DFT results

compound	space group	functional	remark	result
ordered Sn0.5Ge0.25Si0.25O2	No. 12	AM05	-	directional harmonic mean hole mass ⟨1/m_h*⟩⁻¹ 1.357 m0
vacancy-ordered double perovskite cesium zirconium bromide	-	r2SCAN+rVV10	doubtful	directional harmonic mean hole mass ⟨1/m_h*⟩⁻¹ 1.228 m0
ordered Sn0.2Si0.8C	No. 44	GLLB-SC	-	directional harmonic mean hole mass ⟨1/m_h*⟩⁻¹ 0.651 m0
Mg2Cd3S3Se2	R3m	BLYP	-	directional harmonic mean hole mass ⟨1/m_h*⟩⁻¹ 0.379 m0; polycrystalline shear modulus in the Voigt-Reuss-Hill approximation 18.11 GPa; Hill Young's modulus E_H 48.44 GPa; stiffness matrix element C11 79.47 GPa; stiffness matrix element C12 37.12 GPa
Rb2GeF2Cl4	C2/m	r²SCAN	doubtful	directional harmonic mean hole mass ⟨1/m_h*⟩⁻¹ 1.601 m0
Cs3ClBr2	P-3m1	LDA	doubtful	directional harmonic mean hole mass ⟨1/m_h*⟩⁻¹ 1.786 m0
BiSb3In4O12	Pm	r²SCAN	doubtful	directional harmonic mean hole mass ⟨1/m_h*⟩⁻¹ 2.359 m0
Fr2S3	Cmc21	r2SCAN+D3(BJ)-ATM+SOC	-	directional harmonic mean hole mass ⟨1/m_h*⟩⁻¹ 3.218 m0
Rb2PbF2Cl2	No. 139	r²SCAN	-	directional harmonic mean hole mass ⟨1/m_h*⟩⁻¹ 0.641 m0
ordered Sc0.5In0.5N	No. 129	GGA-PBEsol	-	directional harmonic mean hole mass ⟨1/m_h*⟩⁻¹ 0.478 m0; polycrystalline shear modulus in the Voigt-Reuss-Hill approximation 122.4 GPa; Hill Young's modulus E_H 303.6 GPa; stiffness matrix element C11 376.1 GPa; stiffness matrix element C12 79.27 GPa
Ba3Mg3AsP2H3	No. 146	BLYP	-	directional harmonic mean hole mass ⟨1/m_h*⟩⁻¹ 0.729 m0
NaZnTeH	No. 166	rev-vdW-DF2	-	directional harmonic mean hole mass ⟨1/m_h*⟩⁻¹ 0.927 m0